Simulation summary

crystal, symmetry, case, functional, remark, result
Ca5Si2N6, C2/m, "P on Si's site, site 4i at 0.35 0 0.93", r2SCAN with HSE06 band edges, further charges may be stable, trap level Et − Ev (-1/+1) 2.70 eV; trap depth Ec − Et (-1/+1) 1.02 eV
MgBeS2, I-42d, N on S's site, r2SCAN with HSE06 band edges, -, trap level Et − Ev (+1/+2) 0.07 eV; trap depth Ec − Et (+1/+2) 4.11 eV; trap level Et − Ev (-1/0) 1.17 eV; trap depth Ec − Et (-1/0) 3.01 eV
CuScSb2S5, "Cmc21, no. 36", Mg_{Sc} center, DFT-HSE06, further charges may be stable, trap level Et − Ev (-1/0) 0.03 eV; trap depth Ec − Et (-1/0) 1.55 eV
low quartz (SiO2), -, K_{i} center, DFT-r2SCAN, the host may rearrange around K_i(-1), trap level Et − Ev (-1/+1) 5.71 eV